[PET-OMat-S (machine-learned potential)] Ni2Cu (P-3m1), neutral Ni-on-Cu antisite, 27-atom cell, Ni-rich: formation energy E_f = 0.08 eV
[DFT-LDA] Al2Cu (P-3m1), neutral interstitial C, copper-rich, 27 atoms/cell (remark: doubtful: it includes the strain energy of another functional's geometry): formation energy E_f = 1.57 eV
[GGA-PBEsol] InGaAl2O6 (Cm), neutral In-on-Al antisite defect (site 1 of 2), supercell size: 30 atoms, reference: pure elements: formation energy E_f = 4.37 eV
[GGA-PBEsol] In3GaP2As2 (Pmm2), neutral As vacancy (next to 4 In), 32-atom cell, from the pure elements: formation energy E_f = 2.17 eV